First-principles data

We ran LAK on SiGeO4 (C2221, #20) (remark: doubtful: it includes the strain energy of another functional's geometry) and found that its mixing enthalpy with respect to P212121 SiO2 and P212121 GeO2 is 15.93 meV atom⁻¹.